Gd$_2$Au$_2$GaP (P$\bar{6}$m2, #187), at p = 6 GPa by DFT-PBEsol -> a 4.278 Å, c-axis lattice parameter 7.318 Å, mass density 11.58 g/cm3, ⟨d$_{NN}$⟩ 2.666 Å, minimum first-shell distance around Ga 2.470 Å, longest Ga bond length in the first coordination shell 2.470 Å
Sn$_2$Si$_2$CGe$_3$ (Amm2, #38), +1% [010] uniaxial strain by DFT-PBEsol -> a 3.930 Å, b-axis lattice constant 7.823 Å, c-axis lattice parameter 11.11 Å, mass density 5.090 g/cm3, ⟨d$_{NN}$⟩ 2.261 Å, minimum first-shell distance around Sn 2.365 Å